r2SCAN+rVV10 run on cubic Ir₃Ge₇(110) deposited on fcc Cu(110) finished: work of separation = 2.73 J/m², shortest distance across = 2.44 Å, contact potential = 0.242 eV
r2SCAN+rVV10 with HSE06 band edges run on Fm-3m BaO(100) on Pnnm CaCl2(010) finished: valence offset (film less substrate) = 4.65 eV, conduction offset (film less substrate) = 0.828 eV
r2SCAN+rVV10 with HSE06 band edges run on triclinic HfZrO₄(101) [baddeleyite (-101)] on top of orthorhombic SrGd₂O₄(001) (remark: 4f levels left out) finished: valence offset (film less substrate) = 0.163 eV, conduction offset (film less substrate) = 0.443 eV
r2SCAN meta-GGA run on hexagonal Zr₁₀Ga₃Sb₃ (P-62m, #189) finished: work of adhesion to Cu(001) by r2SCAN = 2.42 J/m², energy of the interface with Cu(001) by r2SCAN = 0.92 J/m², wetting ratio with Cu(001) by r2SCAN = 0.693